{"formula": "In2Ga2P3As", "sg": "Pmm2, #25", "case": "+2% axial strain in the [100] direction", "xc": "DFT (LDA)", "hole effective mass mh* harmonically averaged over directions [m_e]": 0.106, "energy difference ΔE with respect to the unstrained lattice [meV atom⁻¹]": 2.971, "uniaxial stress (tension positive) [GPa]": 2.063}